| compound | space group | system | functional | remark | result |
|---|---|---|---|---|---|
| non-crystalline In-Zn oxide of metal composition In:Zn = 1:2 | - | Zn atom (bonded to 4 O; 3.91 Å from the defect) at interstitial H (charge -1; as H on metal; nearest metals In at 1.9 Å, In at 1.9 Å, In at 3.1 Å, Zn at 3.1 Å and Zn at 3.2 Å) | LAK on r2SCAN geometries | such values missed their lab check; a learned potential made the glass; usually not the lowest form at this charge | QCC C_Q for Zn-67 -16.6 MHz |
| neutral loss of CO on electron ionization of gaseous Fe(CO)3(PH3) (products: Fe(CO)2(PH3)⁺ + CO + 2 e⁻) | - | - | PBE0-D3(BJ)//ωB97X-D3(BJ) | not checked against measurements; a ground state's spin is unsure | thermochemical reaction threshold ΔE(0 K) 7.84 eV |
| a free-standing (110) film of 2 cation layers cut from tetragonal (P42/nmc) ZrO2 | - | indexed on a 3.6 × 3.6 × 5.2 Å cell, bare, held to its symmetry | HSE06 on r2SCAN+rVV10 geometries | not checked against measurements; keeps its phase only while its symmetry is held | specific surface energy (mean of both faces) 2.62 J m⁻²; energy above the bulk monoclinic (P21/c) polymorph 2254.0 meV per cation; size of the vacuum-level shift from one face to the other 0.00 eV |
| methylated amorphous SiO2 (a model of SiOCH), with 2.8 Si-CH3 and 1.4 OH per nm², carrying the product of O-H* + Ru(C6H6)(chd) → O-Ru(C6H6)(chd·H)* | - | reaction Ru(C6H6)(chd·H)* + H2 → Ru(chd·H)(H2)* + C6H6 (with further changes of bonds), slab cell with a surface area of 1.45 nm² | r2SCAN+rVV10 | one patch of a glass that a learned potential made; other bonds change too; the slab may have a lower form | product-state length of the newly formed Ru–H bond 1.75 Å |
| formation of SiBr3 and SiH3Br from SiBr4 and SiH3 via gas-phase abstraction | - | - | CCSD(T)//ωB97X-D3(BJ) | the same calculation in ωB97M-V missed its lab check on activation energies; its basis overbinds saddles with such heavy atoms, so the barrier is probably too low | ΔH‡(298 K) relative to separated reactants on the doublet surface 38.1 kJ/mol |
| HfZrO4 | P2_1, monoclinic | substitutional titanium on the zirconium site (TiZr), ordered alloy, at the chemical-potential limit that minimizes the defect formation energy, μ_Ti = -7.8 eV and μ_Zr = -9.04 eV referenced to the elements | r2SCAN with HSE06 band edges | not checked against measurements | ΔE_f(q = +2) with the Fermi energy at the VBM -1.12 eV; ΔE_f(q = 0) with the Fermi energy at the VBM 0.52 eV; ΔE_f(q = -1) with the Fermi energy at the VBM 4.49 eV; ΔE_f(q = -2) with the Fermi energy at the VBM 9.42 eV; defect formation energy at mid-gap 0.52 eV |
| isolated neutral H–Ar atom pair | - | lowest electronic state found, relative to the separated-atom limit | scalar-relativistic LDA | not checked against measurements | interaction energy ΔE_int at 0.25 Å 313.1 eV; interaction energy ΔE_int at 0.3 Å 223.8 eV; interaction energy ΔE_int at 0.35 Å 164.4 eV; interaction energy ΔE_int at 0.4 Å 122.2 eV; interaction energy ΔE_int at 0.45 Å 91.45 eV; interaction energy ΔE_int at 0.5 Å 68.79 eV |
| a-InGaZnO4 | - | Ga atom (with a share of the trapped electrons; neighbours O at 1.88, 1.90, 2.05 and 2.16 Å; nearest metal Zn at 2.91 Å; 1.86 Å from the defect) at an O vacancy (charge 0; the missing O was bonded to 1 In, 1 Ga and 1 Zn; nearest metals Zn at 1.6 Å, Ga at 1.9 Å, In at 1.9 Å, Ga at 2.6 Å and Ga at 3.0 Å) | LAK on r2SCAN geometries | such values missed their lab check; a learned potential made the glass | quadrupole interaction constant C_Q of the ⁷¹Ga nucleus -17.6 MHz; electric field gradient asymmetry parameter 0.13 |
| single Ti atom adsorbed on the fcc Rh(111) surface in each periodic cell | - | A = 100 Å² per surface cell | DFT-r2SCAN | - | average Rh–Ti bond length between deposited atoms and the substrate 2.29 Å |
| B1 MgO | - | substitutional phosphorus on the magnesium site (PMg), q = +1 | DFT-r2SCAN | - | off-center displacement of P 0.33 Å |
| hydrogen interstitial defect in amorphous In-Ga-Zn oxide of metal composition In:Ga:Zn = 1:1:4 | - | averaged across samples | DFT-r2SCAN | a learned potential made the glass; not checked against measurements; the RPA puts such levels lower in energy; some of its traps are shallow in r2SCAN, and may ionise in a larger cell | E_C − ε(+1/-1) with each charge state at its lowest-energy site -0.73 eV |
| polar o-ZrO2 with 3.12% of the cations replaced by Ba and 1.56% of the O sites left vacant as compensation | - | (111) thin film, in-plane biaxial strain +2%, one Zr31BaO63 quasirandom supercell, homogeneous ferroelectric switching along the Pbcm path in which O²⁻ penetrates the cation planes | DFT (LDA) | the same calculation in r2SCAN+rVV10 missed its lab check; real films switch at far lower fields | E_c,int from the path's maximum slope, forward direction 16.7 MV/cm; intrinsic coercive field from the maximum slope of the switching path, backward 14.9 MV/cm |